Computed values

zinc-blende aluminum phosphide (under biaxial strain of +0.8% in the (001) plane) was studied in GFN1-xTB (tight binding), where its lowest optical phonon at the zone centre (negative if imaginary) equals 363.2 cm⁻¹.

Ta2SiGe (Pmm2) was studied in PET-OMAD-S (machine-learned potential), where its lowest optical phonon at the zone centre (negative if imaginary) equals 125.3 cm⁻¹.

1T-platinum diselenide (uniaxially strained by -1% along [1-100]) was studied in optB88-vdW (remark: doubtful: it relaxed to a cell whose proportions differ from the given one's by over 8%), where its lowest optical phonon at the zone centre (negative if imaginary) equals 160.4 cm⁻¹.

Within DFT (LDA), zinc germanium nitride (#160) (under biaxial strain of +1.6% in the (0001) plane) is found to have a lowest optical phonon at the zone centre (negative if imaginary) of 123.3 cm⁻¹.

6H-cadmium iodide (#164) (under biaxial strain of -1.5% in the (0001) plane) was studied in PBE+D3(BJ), where its lowest optical phonon at the zone centre (negative if imaginary) equals 13.44 cm⁻¹.

zinc-blende gallium nitride (#216) (uniaxial ε_[111] = +1.5%, ε⊥ = 0) was studied in Stillinger-Weber (force field), where its lowest optical phonon at the zone centre (negative if imaginary) equals 854.6 cm⁻¹.

ordered W0.5Mo0.5Te2 (#187) was studied in rev-vdW-DF2, where its lowest optical phonon at the zone centre (negative if imaginary) equals 24.12 cm⁻¹.

Within PET-OMat-S (machine-learned potential), Cu2NiWO6 (#146) is found to have a lowest optical phonon at the zone centre (negative if imaginary) of -83.58 cm⁻¹.

Within DFT-PBEsol, ordered Al0.75Ga0.25P (#215) (uniaxially strained by +1.5% along [001]) is found to have a lowest optical phonon at the zone centre (negative if imaginary) of 113.3 cm⁻¹, a mean electronic relative permittivity of 8.911 and a long-wavelength refractive index (mean over directions) of 2.985.

Within PET-OMat-S (machine-learned potential), LaFe2BiO6 (#155) is found to have a lowest optical phonon at the zone centre (negative if imaginary) of -113.8 cm⁻¹.

A sheet of ZrNBr (+2% biaxial strain in its plane) was studied in SevenNet-l3i5+D3(BJ) (machine-learned potential), where its lowest optical phonon at the zone centre (negative if imaginary) equals 39.44 cm⁻¹.

Al5NP3As (Imm2) was studied in DFT-PBEsol, where its lowest optical phonon at the zone centre (negative if imaginary) equals 78.91 cm⁻¹.

Within DFT-PBEsol, AlB2-type hafnium diboride (#191) is found to have a lowest optical phonon at the zone centre (negative if imaginary) of 450.8 cm⁻¹.

Lu3ScS4 (#221) was studied in SevenNet-0 (machine-learned potential), where its lowest optical phonon at the zone centre (negative if imaginary) equals 70.38 cm⁻¹.

ordered GaP0.2Sb0.8 (#82) was studied in PET-MAD-S 1.6 (machine-learned potential), where its lowest optical phonon at the zone centre (negative if imaginary) equals 76.55 cm⁻¹.

zircon-type ScPO4 (I41/amd) was studied in DFT-PBE, where its lowest optical phonon at the zone centre (negative if imaginary) equals 128.8 cm⁻¹, its mean electronic relative permittivity equals 3.801, its long-wavelength refractive index (mean over directions) equals 1.950 and its birefringence (extraordinary less ordinary index) equals 0.153.